Simulation summary

formula & system & method & remark & result \\
\hline
the gas-phase reaction Al(CH3CH(CH3)O)(CH3)2 → Al(CH3)2 + CH3CH(CH3)O & - & a collision-limit estimate on CCSD(T)//PBE0-D3(BJ) with Lindemann falloff & not checked against measurements & upper-limit log10 k (k in s⁻¹) at 300 °C with 100 Pa of N$_2$ as bath gas -26.6 \\
gaseous CH2=CMeCOOMe⁻ & doublet, anion of: methyl methacrylate & ωB97X-D3(BJ) & the ion is at best metastable & zero-point vibrational energy 3.248 eV \\
amorphous InGaZnO4 (cooled at 3 K/ps) & Zn atom (bonded to 4 O; 2.42 Å from the defect) at interstitial H (charge +1; as a hydroxyl; nearest metals Zn at 2.4 Å, Zn at 2.5 Å, In at 2.6 Å, In at 2.8 Å and Ga at 3.3 Å) & LAK on r2SCAN geometries & such values missed their lab check; a learned potential made the glass & QCC C_Q for Zn-67 22.9 MHz \\
gaseous AlMe3(OH2) & name: aquatrimethylaluminium & ωB97M-V without VV10//ωB97X-D3(BJ) & - & permanent dipole moment (PDM) 3.91 D \\